{"formula": "Mo8 Nb3 W1", "sg": "Immm", "xc": "MACE-MPA-0 (machine-learned potential)", "remark": "without LO-TO splitting", "highest optical phonon frequency at Γ [cm⁻¹]": 248}
{"formula": "Cr1 Mo1 Nb6", "sg": "I4/mmm", "xc": "r2SCAN meta-GGA", "remark": "without LO-TO splitting", "highest optical phonon frequency at Γ [cm⁻¹]": 257}